DFT results

crystal & space group & case & theory & result \\
\hline
BaCuN & P42/mmc & - & r2SCAN+rVV10 & formation energy -0.43 eV per atom \\
lithium iridium germanide (LiIr$_3$Ge$_2$) & Pnma, #62 & - & r2SCAN & density 13.38 g/cm³; energy above competing phases 116 meV/atom; cohesive energy 5.40 eV/atom; states at Fermi level 0.32 per eV per atom \\
ordered Sn$_{0.1}$Si$_{0.9}$ & C2/m, #12 & (010)-oriented surface & r2SCAN & surface energy 1.31 J/m² \\
tin vanadium bromide (SnV$_2$Br$_6$) & C2/m, #12 & - & r2SCAN+rVV10 & net magnetic moment 0.00 μB per atom \\
Sr$_2$Pt(OH)$_2$S$_2$ & C2/m, #12 & - & HSE06 & calculated band gap 1.90 eV \\
TaRuSi & Pnma & - & r2SCAN & net magnetic moment 0.00 μB per atom \\
Cs3LiCuCl5 & Pnma & - & HSE06 & calculated band gap 4.63 eV \\
cerium osmium silicide (CeOsSi) & P4/nmm, #129 & - & the free ion's multiplets & free f ion's effective moment at 300 K 2.6 μB \\
ruthenium osmium silicide (RuOsSi$_2$) & Fm$\bar{3}$m, #225 & - & r2SCAN & volume 12.5 Å³ per atom \\
Ti2Ta2O9 & C2/c & (010) surface & r2SCAN & surface energy 1.06 J/m² \\
barium scandium hafnium oxide (Ba$_4$Sc$_2$Hf$_2$O$_{11}$) & C2, #5 & - & r2SCAN & bulk modulus 132 GPa \\
FeIr2 & Immm & (015) surface & r2SCAN & work function 4.98 eV \\
Tl4HfSe4 & P-1 & - & r2SCAN+rVV10 & shear modulus 14 GPa; Young's modulus 36 GPa \\
CsLaTe2 & C2/m & - & r2SCAN+rVV10 & mean surface energy of the equilibrium shape 0.34 J/m²; share of the equilibrium shape on its main form of face 45 %; flatness of the equilibrium shape 1.15; elongation of the equilibrium shape 1.17; sphericity of the equilibrium shape 0.83; formation energy of a 5 nm particle -1.591 eV per atom \\
tungsten oxide (W$_2$O$_5$) & C2/c, #15 & (111)-oriented surface & r2SCAN & surface energy 1.12 J/m² \\
Ga$_4$GeSb$_2$Se & I$\bar{4}$2m, #121 & Zn atom occupying a Ga lattice site & the study of a defect (r2SCAN+rVV10, against HSE06's band edges) & defect's formation energy in mid-gap, under the growth that favours it 0.68 eV \\
Cs$_6$RbSiAs$_7$S$_{15}$ & P1, #1 & - & r2SCAN & shear modulus 5 GPa; Young's modulus 13 GPa \\
ScZrRu$_4$Al$_4$ intermetallic & Cmmm, #65 & (010)-oriented surface, sites: 2 & RPA, on RPBE's structures & adsorption energy of CO in the RPA -0.37 eV \\
Sc$_3$Hf$_6$Co$_8$ intermetallic & I4/mmm, #139 & - & r2SCAN & volume 16.2 Å³ per atom \\
Hg$_9$Cd$_9$Zn$_2$Te$_4$S$_{16}$ & P2, #3 & neutral Cd vacancy defect & r2SCAN+rVV10 & change of the net moment by a vacancy 0.00 μB \\
Hf$_{12}$Re$_5$Os$_4$Ag$_5$ intermetallic & Cmmm, #65 & - & r2SCAN & formation energy -0.42 eV per atom \\
HfSbN & Cmcm, #63 & - & r2SCAN & formation energy -1.10 eV per atom \\
Co7Ge & Pmm2 & - & r2SCAN & shear modulus 84 GPa; Young's modulus 222 GPa \\
Sc$_3$Ru$_4$Al$_{12}$ intermetallic & P6$_3$/mmc, #194 & - & r2SCAN & shear modulus 79 GPa; Young's modulus 199 GPa \\